First-principles data

With transition-state theory on r²SCAN+rVV10, we obtain for the reaction Ru(chd)(CO)3 → Ru(CO)3* + chd* (Ru(chd)(CO)3 = tricarbonyl(1,3-cyclohexadiene)ruthenium) at a full inhibitor layer of acetylacetone (enol) (bound by Hacac → C5H7O2* + ½ H2; 2.7 per nm²), less one molecule per cell, on clean Cu(111) (1.48 nm² periodic slab, gas held at 10 Pa) (remark: not checked against measurements; a higher saddle may lie on the way; the inhibitors move aside, over an unknown barrier; with estimated vibrations) a log10 of the attempt frequency for reaction from the adsorbed state in s⁻¹ at 250 °C of 13.1 and a base-10 logarithm of the unimolecular rate constant from the adsorbed state in s⁻¹ at 250 °C of 8.0.